Computed values

Mg3Zr2 (R-3m)
functional: SevenNet-l3i5 (machine-learned potential)
C44: 16.59 GPa
Poisson's ratio (Voigt–Reuss–Hill average): 0.354
longitudinal acoustic velocity (polycrystalline average): 4.269 km/s
transverse wave speed cT in a polycrystalline solid: 2.031 km/s
Debye temperature from elastic wave velocities: 237.3 K

Cs1 Mg2 Na1 Sb2 (P-3m1)
functional: SevenNet-l3i5 (machine-learned potential)
C44: 9.75 GPa
Poisson's ratio (Voigt–Reuss–Hill average): 0.290
longitudinal acoustic velocity (polycrystalline average): 2.689 km/s
transverse wave speed cT in a polycrystalline solid: 1.463 km/s
Debye temperature from elastic wave velocities: 152.0 K

Cd4ZnSTe4 (R3m)
functional: PET-OMAD-S (machine-learned potential)
C44: 13.63 GPa
Poisson's ratio (Voigt–Reuss–Hill average): 0.340
longitudinal acoustic velocity (polycrystalline average): 3.377 km/s
transverse wave speed cT in a polycrystalline solid: 1.662 km/s
Debye temperature from elastic wave velocities: 177.0 K

B2 Ca1 Cu3 (P6/mmm)
functional: SevenNet-l3i5 (machine-learned potential)
C44: 62.68 GPa
Poisson's ratio (Voigt–Reuss–Hill average): 0.339
longitudinal acoustic velocity (polycrystalline average): 6.365 km/s
transverse wave speed cT in a polycrystalline solid: 3.139 km/s
Debye temperature from elastic wave velocities: 459.6 K